1. Cr3MnB4 [Pmm2]: DFT-r2SCAN modulus of rigidity (G) 223 GPa, Young's modulus E 525 GPa, transverse contraction ratio 0.18, mass per unit volume 6.35 g/cm^3, bulk modulus (K) 270 GPa, Ranganathan–Ostoja-Starzewski anisotropy index 0.08
2. Sr3Si5 [Cmcm]: DFT-r2SCAN modulus of rigidity (G) 33.1 GPa, Young's modulus E 80.4 GPa, transverse contraction ratio 0.21, mass per unit volume 3.42 g/cm^3, bulk modulus (K) 46.7 GPa, Ranganathan–Ostoja-Starzewski anisotropy index 0.09
3. Sr2Ag3 [Immm, No. 71]: DFT-r2SCAN modulus of rigidity (G) 13.1 GPa, Young's modulus E 35.6 GPa, transverse contraction ratio 0.36, mass per unit volume 6.03 g/cm^3, bulk modulus (K) 40.6 GPa, Ranganathan–Ostoja-Starzewski anisotropy index 4.0
4. ordered AuIn0.5Ga0.5Te2 [I-4, No. 82]: r²SCAN+rVV10 modulus of rigidity (G) 17.7 GPa, Young's modulus E 47.8 GPa, transverse contraction ratio 0.35, mass per unit volume 7.26 g/cm^3, bulk modulus (K) 54.2 GPa, Ranganathan–Ostoja-Starzewski anisotropy index 0.87
5. Zn4MnS5 [Cm, No. 8]: DFT-r2SCAN modulus of rigidity (G) 31.0 GPa, Young's modulus E 81.6 GPa, transverse contraction ratio 0.32, mass per unit volume 3.97 g/cm^3, bulk modulus (K) 74.7 GPa, Ranganathan–Ostoja-Starzewski anisotropy index 0.87
6. LaV2Si2C [P4/mmm]: DFT-r2SCAN modulus of rigidity (G) 109 GPa, Young's modulus E 261 GPa, transverse contraction ratio 0.20, mass per unit volume 5.48 g/cm^3, bulk modulus (K) 143 GPa, Ranganathan–Ostoja-Starzewski anisotropy index 0.02
7. BaZnCrF7 [P21/c, No. 14]: r²SCAN+U modulus of rigidity (G) 30.5 GPa, Young's modulus E 79.4 GPa, transverse contraction ratio 0.30, mass per unit volume 4.93 g/cm^3, bulk modulus (K) 66.2 GPa, Ranganathan–Ostoja-Starzewski anisotropy index 0.43
8. C12H12N2O3 [P-1, No. 2]: r²SCAN+rVV10 modulus of rigidity (G) 6.6 GPa, Young's modulus E 17.5 GPa, transverse contraction ratio 0.32, mass per unit volume 1.50 g/cm^3, bulk modulus (K) 14.0 GPa, Ranganathan–Ostoja-Starzewski anisotropy index 2.2
9. Sr3In2As4 [C2/c, No. 15]: r²SCAN+rVV10 modulus of rigidity (G) 25.6 GPa, Young's modulus E 64.7 GPa, transverse contraction ratio 0.26, mass per unit volume 5.05 g/cm^3, bulk modulus (K) 44.7 GPa, Ranganathan–Ostoja-Starzewski anisotropy index 0.61
10. Y2Ir2Si2C [C2/m, No. 12]: DFT-r2SCAN modulus of rigidity (G) 87.1 GPa, Young's modulus E 219 GPa, transverse contraction ratio 0.26, mass per unit volume 8.95 g/cm^3, bulk modulus (K) 151 GPa, Ranganathan–Ostoja-Starzewski anisotropy index 0.16
11. SmOF [Pnma]: DFT-r2SCAN modulus of rigidity (G) 50.0 GPa, Young's modulus E 134 GPa, transverse contraction ratio 0.34, mass per unit volume 7.76 g/cm^3, bulk modulus (K) 133 GPa, Ranganathan–Ostoja-Starzewski anisotropy index 0.21; vs lab value: SmOF (phase not stated): density 7.17 g/cm³
12. PdSiS3 [C2/m, No. 12]: r²SCAN+rVV10 modulus of rigidity (G) 13.3 GPa, Young's modulus E 34.5 GPa, transverse contraction ratio 0.30, mass per unit volume 3.70 g/cm^3, bulk modulus (K) 22.5 GPa, Ranganathan–Ostoja-Starzewski anisotropy index 6.4
13. Ba5SrAu5 [C2/m, No. 12]: DFT-r2SCAN modulus of rigidity (G) 11.5 GPa, Young's modulus E 30.0 GPa, transverse contraction ratio 0.30, mass per unit volume 6.77 g/cm^3, bulk modulus (K) 25.6 GPa, Ranganathan–Ostoja-Starzewski anisotropy index 1.5
14. Sc6Ge2SiS3 [C2/m, No. 12]: DFT-r2SCAN modulus of rigidity (G) 50.5 GPa, Young's modulus E 127 GPa, transverse contraction ratio 0.25, mass per unit volume 3.85 g/cm^3, bulk modulus (K) 85.4 GPa, Ranganathan–Ostoja-Starzewski anisotropy index 0.77
15. Gd2Ni12P7 [P-6, No. 174]: DFT-r2SCAN modulus of rigidity (G) 78.5 GPa, Young's modulus E 206 GPa, transverse contraction ratio 0.31, mass per unit volume 7.95 g/cm^3, bulk modulus (K) 182 GPa, Ranganathan–Ostoja-Starzewski anisotropy index 0.03
16. Cs2SnO12H6 [P-3, No. 147]: r²SCAN+rVV10 modulus of rigidity (G) 14.6 GPa, Young's modulus E 37.7 GPa, transverse contraction ratio 0.29, mass per unit volume 3.93 g/cm^3, bulk modulus (K) 28.4 GPa, Ranganathan–Ostoja-Starzewski anisotropy index 0.50
17. Sc4S3 [Cmmm, No. 65]: DFT-r2SCAN modulus of rigidity (G) 54.2 GPa, Young's modulus E 136 GPa, transverse contraction ratio 0.26, mass per unit volume 3.42 g/cm^3, bulk modulus (K) 92.9 GPa, Ranganathan–Ostoja-Starzewski anisotropy index 0.45
18. BaIr4B4 [P42/n, No. 86]: DFT-r2SCAN modulus of rigidity (G) 89.4 GPa, Young's modulus E 236 GPa, transverse contraction ratio 0.32, mass per unit volume 13 g/cm^3, bulk modulus (K) 215 GPa, Ranganathan–Ostoja-Starzewski anisotropy index 0.17
19. NiAs-type TiSb: DFT-r2SCAN modulus of rigidity (G) 47.9 GPa, Young's modulus E 123 GPa, transverse contraction ratio 0.28, mass per unit volume 6.39 g/cm^3, bulk modulus (K) 94.8 GPa, Ranganathan–Ostoja-Starzewski anisotropy index 2.0
20. ScNiPdSi3 [I4/mmm]: DFT-r2SCAN modulus of rigidity (G) 81.6 GPa, Young's modulus E 207 GPa, transverse contraction ratio 0.27, mass per unit volume 5.45 g/cm^3, bulk modulus (K) 147 GPa, Ranganathan–Ostoja-Starzewski anisotropy index 0.10
21. SrBi2S4 [Cmcm, No. 63]: r²SCAN+rVV10 modulus of rigidity (G) 27.2 GPa, Young's modulus E 71.3 GPa, transverse contraction ratio 0.31, mass per unit volume 5.78 g/cm^3, bulk modulus (K) 62.9 GPa, Ranganathan–Ostoja-Starzewski anisotropy index 0.61
22. PdSn4P2 [P2/m, No. 10]: r²SCAN+rVV10 modulus of rigidity (G) 28.3 GPa, Young's modulus E 74.6 GPa, transverse contraction ratio 0.32, mass per unit volume 6.12 g/cm^3, bulk modulus (K) 65.2 GPa, Ranganathan–Ostoja-Starzewski anisotropy index 0.69
23. GaCrSe3 [Pnma, No. 62]: DFT-r2SCAN modulus of rigidity (G) 21.1 GPa, Young's modulus E 52.8 GPa, transverse contraction ratio 0.25, mass per unit volume 4.94 g/cm^3, bulk modulus (K) 34.7 GPa, Ranganathan–Ostoja-Starzewski anisotropy index 1.2
24. Cr3(P2O7)2 [P-1, No. 2]: r²SCAN+U modulus of rigidity (G) 63.2 GPa, Young's modulus E 154 GPa, transverse contraction ratio 0.22, mass per unit volume 3.54 g/cm^3, bulk modulus (K) 83.9 GPa, Ranganathan–Ostoja-Starzewski anisotropy index 0.91